Calculated properties

r²SCAN predicts that Sr2Ir(OH)8 (P21/c, no. 14) has an Ir magnetic moment of 0.50 μB.